1. tetragonal ordered W0.75Mo0.25O3 (space group I4mm), +2.4% strain along the [100] axis, no transverse cell relaxation: vdW-DF3-opt2 calculated minimum direct band gap 0.373 eV
2. triclinic Sc2Si4O11 (space group P-1): v2-sregTM calculated minimum direct band gap 4.386 eV
3. trigonal GST-147, [11-20]–[1-100] shear strain: +4.5%: DFT-HSE06 calculated minimum direct band gap 0.342 eV
4. C8H6BrN3O2 (space group P-1): HSE06+D3(BJ) calculated minimum direct band gap 4.009 eV
5. monoclinic Zn3CdHgSeTe4 (space group Pm), +3% [010] uniaxial strain: revTPSS (remark: doubtful: the gap is so narrow that the bands may be crossed or inverted) calculated minimum direct band gap 0.136 eV
6. Cd2Hg2STe3 (space group P3m1), +1% biaxial strain in the (0001) plane, other dimensions held: PBE0-1/3+SOC calculated minimum direct band gap 1.068 eV, ΔE vs. the undeformed cell 2.043 meV/atom, average in-plane stress (tensile positive) 0.990 GPa
7. BaMg3Ge8O20 (space group Pm): SG4 calculated minimum direct band gap 2.549 eV
8. Na2Nb2Se3O (space group P3m1): DFT-HSE06 calculated minimum direct band gap 1.377 eV, directionally averaged hole effective mass (harmonic mean) 0.602 m_e